We ran r2SCAN on BaEu<sub>4</sub>La in P4/mmm and found that its formation enthalpy is 0.0 eV atom⁻¹. We ran r2SCAN+D3(BJ) on MgGa2SnO6 in R3 and found that its ε<sub>s</sub> is 12. We ran r2SCAN+D3(BJ)-ATM on LaHfNbO<sub>6</sub> in P-31c (-1% biaxial strain in the (0001) plane) and found that its E<sub>strain</sub> is 2.707 meV/atom and its mean in-plane stress (negative in compression) is -3.060 GPa. We ran rVV10 on ordered MoS<sub>0.5</sub>Se<sub>0.5</sub>Te in R3m and found that its m<sub>h</sub>* (harmonic average over directions) is 1.127 m₀, its G<sub>H</sub> is 30.37 GPa, its modulus of elasticity (Hill average) is 75.27 GPa, its elastic stiffness coefficient c<sub>11</sub> is 145.3 GPa and its elastic stiffness coefficient c<sub>12</sub> is 38.00 GPa. When PbCdSnSe3 in P3m1 is calculated with HSE06, the frequency of the lowest Γ-point optical mode (negative values denote imaginary frequencies) is 33.35 1/cm. When Ti<sub>3</sub>N<sub>4</sub> in I-43d (on the lattice of Zr3N4) is calculated with r2SCAN, the mean NN distance is 1.946 Å and the mean bond length between the Ti site and its 8 nearest neighbours is 2.431 Å. When C2BiO3 in C2/m is calculated with HSE06+D3, the smallest first-neighbour distance of bismuth is 2.100 Å and the maximum distance from Bi to its first-shell neighbors is 2.405 Å. We ran r2SCAN on Ag<sub>3</sub>InGa<sub>2</sub>Te<sub>6</sub> in C2 and found that its formation enthalpy is -0.3 eV atom⁻¹. When ordered ZrTaSi<sub>0.5</sub>Ge<sub>0.5</sub> in Imma is calculated with r2SCAN+SOC, the near-Fermi-level density of states (DOS, window half-width ≈ 0.4 eV) is 0.395 states/eV per atom. We ran PBEsol+SOC on HfCu<sub>4</sub>Zn in F-43m and found that its volume per atom is 13 Å³ per atom. We ran rigid-ion Morse (force field) on LiZn<sub>2</sub>ScO<sub>4</sub> in I-42m and found that its K<sub>0</sub> is 120 GPa. When InAl<sub>2</sub>P<sub>2</sub>Sb in Imm2 is calculated with PBEsol (remark: doubtful: the gap is so narrow that the bands may be inverted), the m<sub>h</sub>* (harmonic average over directions) is 0.390 m₀.